Computed values

Calculations on Fe on Ga's site next to N on O's site in beta-Ga2O3 in C2/m (charge +1, spin 5/2, on the Ga site with 6 O at a mean 2.00 Å and the O site with 3 Ga at a mean 1.87 Å, about Cs symmetry) with DD-PBE0 on HSE06 geometries yield a total spin population on the Fe atoms of 4.29 electrons, a total spin population on the Ga atoms of 0.03 electrons, a total spin population on the N atoms of 0.10 electrons and a total spin population on the O atoms of 0.58 electrons.